gas-phase reaction InCl2(OEt) → InCl(OEt) + Cl
functional: a collision-limit estimate on r²SCAN-D4//PBE0-D3(BJ)
remark: not checked against measurements
upper-limit estimate of log10(k∞ / s⁻¹) at T = 200 °C: -22.1
upper-limit estimate of log10(k∞ / s⁻¹) at T = 300 °C: -15.2
upper-limit estimate of log10(k∞ / s⁻¹) at T = 400 °C: -10.4